DFT results

r2SCAN+rVV10 shifted to the HSE06 gap run on GdNHBr in P6_3mc finished: ordinary refractive index at 589 nm = 2.11, refractive index along the c axis at 589 nm = 1.99
r2SCAN shifted to the HSE06 gap run on Li3As11 in Cm finished: refractive index at 589 nm in a direction 7° from the a axis = 3.43, refractive index at 589 nm for light polarized nearly perpendicular to the ab plane = 3.55, refractive index at 589 nm for light polarized along b = 3.57